| crystal | space group | case | method | remark | result |
|---|---|---|---|---|---|
| Ge2Si11C | Imm2 | at 6 GPa | r2SCAN | - | density of states N(E) averaged over approximately EF ± 0.4 eV 0.044 states/eV per atom |
| rhombohedral MgScAu4Zn2 | #160 | R3m ordering, 75% unlike pairs | PBEsol | - | density of states N(E) averaged over approximately EF ± 0.4 eV 0.361 states/eV per atom; energy relative to the R-3m ordering with 100% unlike pairs 15.05 meV/atom |
| orthorhombic Ru6Al5Sn | #65 | - | SG4 | - | density of states N(E) averaged over approximately EF ± 0.4 eV 0.704 states/eV per atom |
| CsRbCd2SbAs | P1 | - | LDA | - | density of states N(E) averaged over approximately EF ± 0.4 eV 0.105 states/eV per atom |
| hexagonal W3SnSe8 | #187 | - | r2SCAN | - | density of states N(E) averaged over approximately EF ± 0.4 eV 0.173 states/eV per atom |
| orthorhombic BaSrCdLaTe4 | #74 | Imma ordering, 100% unlike pairs | SG4 | - | density of states N(E) averaged over approximately EF ± 0.4 eV 0.561 states/eV per atom |
| orthorhombic Pt2Ag5Au5 | #47 | - | revTPSS | - | density of states N(E) averaged over approximately EF ± 0.4 eV 0.376 states/eV per atom |
| orthorhombic CrSn2 | #70 | - | r2SCAN+rVV10 | - | density of states N(E) averaged over approximately EF ± 0.4 eV 0.688 states/eV per atom |
| monoclinic Hf2ZrTiSe8 | #12 | - | vdW-DF-cx | - | density of states N(E) averaged over approximately EF ± 0.4 eV 0.183 states/eV per atom |
| orthorhombic Pt2Ni2AgRu3 | #38 | - | PBEsol | doubtful: it relaxed to a cell whose proportions differ from the given one's by over 8% | density of states N(E) averaged over approximately EF ± 0.4 eV 1.367 states/eV per atom; configurational energy (I4mm ordering taken as zero) -60.53 meV/atom |
| Ti3C2Si | P63/mmc | at 6 GPa | r2SCAN | - | density of states N(E) averaged over approximately EF ± 0.4 eV 0.294 states/eV per atom |
| monoclinic NbWSe5 | #11 | (100) plane strained biaxially by +2.4% | HSE06 | - | density of states N(E) averaged over approximately EF ± 0.4 eV 0.127 states/eV per atom |
| triclinic NiPtAl12 | #2 | - | PBEsol | - | density of states N(E) averaged over approximately EF ± 0.4 eV 0.349 states/eV per atom |
| orthorhombic LaMnCoP2 | #22 | - | PBEsol | - | density of states N(E) averaged over approximately EF ± 0.4 eV 0.703 states/eV per atom |
| orthorhombic V4O9 | #62 | - | rev-vdW-DF2 | - | density of states N(E) averaged over approximately EF ± 0.4 eV 0.271 states/eV per atom; spin polarization P close to the Fermi level 49.43 %; largest single-site spin moment (m_max) 1.072 μ_B |
| tetragonal La4AsSe7 | #115 | fixed La4AsTe7 cell | HISS | - | density of states N(E) averaged over approximately EF ± 0.4 eV 0.169 states/eV per atom |